[r2SCAN+rVV10] Mn6CN2 [P-31m], Cl substituting for N, 1 in 6: substitutional energy = 2.84 eV
[PBEsol] oP10-FeB4(001) surface, 7.5 Å thick film: mean NN distance = 1.732 Å, geometric slab thickness excluding atomic radii = 5.782 Å, shortest interatomic distance d_min = 1.635 Å
[vdW-DF-C09] ordered InSe0.5S0.5, sheet: electron affinity χ = 4.49 eV
[PBEsol] Sc3HfC2S2(11-20) surface [P3m1, trigonal], 5.1 Å thick film: workfunction = 3.26 eV